First-principles data

We ran r2SCAN on Al8PNAs2Bi2Sb2 [Pm] (remark: doubtful: the cells may differ in a second way, such as a distortion that only some of them made, so their differences needn't come from the stated change) and found that its P–neighbour distance averaged over the 4 closest atoms is 2.371 Å and its N–neighbour distance averaged over the 4 closest atoms is 2.022 Å. We ran HSE06 on an O_i[0] center in HgSb2 [No. 164] (27-atom supercell) and found that its density of states within about 0.4 eV of the Fermi energy is 0.246 states/eV per atom. When In2Y4O [No. 11] is calculated with r2SCAN, the density of states within about 0.4 eV of the Fermi energy is 0.536 states/eV per atom. When Mo4W2Ta [No. 107] is calculated with r2SCAN, the enthalpy of formation is -0.08 eV/atom. We ran LDA on an As_Pb center (6-fold site) in red lead (Pb3O4) (1 in every 12 substituted) (remark: doubtful: it includes the strain energy of another functional's geometry) and found that its energy of substitution is -0.41 eV. When P substituting for O (site 3 of 3) in Te2O3F2 [P-1] (1 in 12) is calculated with HISS, the theoretical max. energy gap near E_F is 2.437 eV, the theoretical ε(lowest unoccupied) − ε(highest occupied) is 2.437 eV, the net magnetic moment of the simulation cell (spin only) is 1 Bohr magnetons and the highest spin moment of any atom is 0.582 Bohr magnetons. We ran PBEsol on a Te_Se center in Cu2PSe4 [No. 121] (1 in every 20 substituted) and found that its energy of substitution is 0.32 eV. When a V_Ag[0] center (site 5 of 5) in Al4CuAg5 [No. 6] (40-atom simulation cell, with respect to the elemental phases) is calculated with PET-OMat-S (machine-learned potential), the defect formation enthalpy ΔH_f is 0.75 eV. When ZnSnCdO3 [No. 11] is calculated with PBEsol (remark: without LO-TO splitting), the highest phonon wavenumber at q = 0 (without LO–TO splitting) is 545 cm⁻¹. When Al3BP3As [No. 25] is calculated with HSE06, the theoretical electronic band gap is 1.31 eV. We ran LDA on Pd4Se3S5 [No. 156] and found that its density of states within about 0.4 eV of the Fermi energy is 0.368 states/eV per atom. We ran PBEsol on a neutral Tl vacancy in K2TlInO4 [P2/m] (32-atom cell) and found that its net magnetic moment of the simulation cell (spin only) is 3 Bohr magnetons and its highest spin moment of any atom is 0.326 Bohr magnetons.